DFT results

Compound & System & Theory & Remark & ⁶⁹Ga isotropic hyperfine coupling [MHz] & b(⁶⁹Ga) (axial hf term, A∥ = a + 2b) [MHz] \\
\hline
GaN & V$_{\mathrm{Ga}}$–Sn$_{\mathrm{Ga}}$, charge 0, spin 1, about Cs symmetry, nucleus: Ga with 4 N at 1.93 to 1.95 Å, 1.93 Å from the atom with the most spin, mean of 2 alike & PBEsol on HSE06 geometries & the isotropic part lacks core polarization & -43.5 & 0.19 \\